Computed values

Hf2CrN3 [P-3m1] (+4.5% biaxial strain in the (0001) plane) was studied in rSCAN, where its magnetic moment per atom equals 0.3 μ_B/atom.
Within LDA (VWN), In1 N3 Sc2 [C2/m] (ordering with C2/m symmetry, 44% of pairs unlike) (remark: doubtful: it includes the strain energy of another functional's geometry) is found to have a relative energy taking the C2/m atomic ordering with 50% unlike-species pairs as zero of -5.699 meV atom⁻¹.